Simulation summary

compound & system & theory & remark & segregation energy from the same sort of site in bulk CuAl$_{2}$ (negative if bound) at the most stable site [eV] \\
\hline
Ti substituting for Cu at the Σ5 (310)[001] symmetric tilt grain boundary in θ-CuAl2 & 1.1 solute atoms per nm² & RPBE & not checked against measurements; may include another fault beside the boundary; a lower, rearranged form isn't counted & -0.34 \\